compound; symmetry; case; observed; method; remark; result
indium phosphate (InPO₄); I4₁/amd, no. 141; -; InPO4 (Cmcm): band gap = 3.8 eV; DFT (r2SCAN); -; theoretical band gap 3.97 eV
Os(0001) at +2% strain, 75 °C, 100 Pa; -; -; -; RPBE; counted from water less hydrogen; energy of adsorbed O -0.20 eV
ZrTaSe₄; P2/m, no. 10; -; -; r²SCAN+rVV10; -; "density 6.88 g/cm³; energy above competing phases 38 meV/atom; cohesive energy 5.40 eV/atom; states at Fermi level 0.35 per eV per atom"
MgTl; R3̄m, no. 166; no spin; -; DFT (r2SCAN); -; "density 7.53 g/cm³; cohesive energy 1.89 eV/atom; states at Fermi level 0.417 per eV per atom"
Li₄SnSe₄; Pnma, no. 62; -; density = 3.791 g/cm³ (orthorhombic, single crystal, calculated from X-ray cell); r²SCAN+rVV10; -; "density 3.78 g/cm³; energy above competing phases -2 meV/atom; cohesive energy 3.41 eV/atom"
HO–Si(O)(O)–Si–NH2 dimers at +1% strain; -; -; -; VASP (PBE, half hole); -; "O 1s shift 0.75 eV; Si 2p shift of the left atom 2.72 eV; Si 2p shift of the right atom 0.82 eV"
1T-tantalum carbosulfide; -; -; -; r²SCAN+rVV10; -; net magnetic moment 0.00 μB per atom
ScAlCO; P6₃mc, no. 186; -; -; r²SCANh; -; net magnetic moment 0.00 μB per atom
B2 NiGa; Pm-3m; interstitial C; -; DFT (r2SCAN); -; "binding energy of one added C atom -2.94 eV; volume that one added C atom takes up 10.7 Å³; change of the cell's net moment with one C atom added 0.00 μB"
SrSm₂S₂F₄; P4/nmm, no. 129; -; -; DFT (r2SCAN); -; formation energy -3.55 eV per atom
IrSbTe(100) slab; P2₁3, no. 198; -; -; RPBE; -; "adsorption energy of C by RPBE 3.70 eV; adsorption energy of CH3 by RPBE 0.83 eV; adsorption energy of C less that of CH3 by RPBE 2.87 eV"
trisodium phosphate (Na₃PO₄); I4̄2m, no. 121; -; -; DFT (r2SCAN); -; theoretical least direct gap 5.31 eV
Cu₃I₂Cl; C2/m, no. 12; -; -; DFT (r2SCAN); -; net magnetic moment 0.00 μB per atom
Ca₃AlP₃; Pnma, no. 62; P-site vacancy; -; a hydrogen-like model (on r²SCAN's band mass); a hydrogen-like estimate; defect's donor level by HSE06, below the conduction-band bottom 0.02 eV
Cs2Lu4Rh11; P-3m1; -; -; DFT-PBE; -; volume 26.8 Å³ per atom
KSr5TaO8; Immm; -; -; DFT (r2SCAN); -; formation energy -2.85 eV per atom